Calculated properties

[PET-MAD-S 1.6+D3(BJ) (machine-learned potential)] ordered Al0.25Ga0.75PS3Se (P1): formation enthalpy = -0.58 eV/atom